Calculated properties

Q: What does vdW-DF-C09 give for Cu substituting for Ir (site 2 of 5) in Ru9Ir5 (space group P3m1) (6.67% Cu)?
A: The DOS within ~0.4 eV of E<sub>F</sub> is 0.911 states/eV per atom.

Q: What does HSE give for ZrCuSn (space group P63mc)?
A: The DOS within ~0.4 eV of E<sub>F</sub> is 0.307 states/eV per atom.